{"compound": "Hf", "space_group": "P6₃/mmc", "system": "shear plane (0001), shear direction [11̄00], remaining stresses zero", "method": "r2SCAN", "length of the most stretched Hf–Hf bond at 0% shear strain [angstrom]": 3.121, "length of the most stretched Hf–Hf bond at 1.4% shear strain [angstrom]": 3.142, "length of the most stretched Hf–Hf bond at 3.5% shear strain [angstrom]": 3.176, "length of the most stretched Hf–Hf bond at 7% shear strain [angstrom]": 3.239, "length of the most stretched Hf–Hf bond at 10.5% shear strain [angstrom]": 3.309, "length of the most stretched Hf–Hf bond at 12.2% shear strain [angstrom]": 3.360}